Calculated properties

We ran r2SCAN on HSE06 geometries on a complex of the Cu interstitial and a N-on-O substitution in α-quartz SiO$_2$ (P3$_2$21, trigonal) (charge +1, spin 1/2, about C1 symmetry, nucleus: O with 2 Si at 1.63 to 1.64 Å, 2.64 Å from the atom with the most spin) (remark: in a test radical the isotropic part was over 25% off the all-electron value) and found that its isotropic ¹⁷O hyperfine coupling a is -10.5 MHz and its axial ¹⁷O hyperfine coupling b (A∥ = a + 2b) is -2.71 MHz.

We ran HSE06 on a complex of the H interstitial and a La-on-Hf substitution in monoclinic HfO$_2$ (charge -1, spin 1/2, about C1 symmetry, nucleus: O with 4 Hf at 2.09 to 2.38 Å, 2.18 Å from the atom with the most spin) (remark: this charge is never the stable one) and found that its isotropic ¹⁷O hyperfine coupling a is -0.23 MHz, its axial ¹⁷O hyperfine coupling b (A∥ = a + 2b) is -6.00 MHz, its quadrupole coupling eQVzz/h of ¹⁷O is 0.97 MHz, its field-gradient asymmetry η is 0.80, its net spin on the atom (in its Voronoi cell) is 0.077 electrons and its net p spin on the atom (in its PAW sphere) is 0.013 electrons.